Task: estimate the PBEsol result for the band of the Si-O stretch of O bonded to Hf and Si (mixed with the Hf-O stretch of O bonded to Hf and Si; one mode per cell) at the reacting site before the step O-HfCl3* + O → O-HfOCl2* + Cl (earlier: HfCl4 binds at O-H and loses Cl as HCl) on α-cristobalite SiO2(101) slab bearing 4.9 single silanols (≡Si-OH) per square nanometer of surface (1.6 nm² cell) (remark: not checked against measurements).
Answer: IR band intensity per simulation cell (electric field along the surface normal) 360 km/mol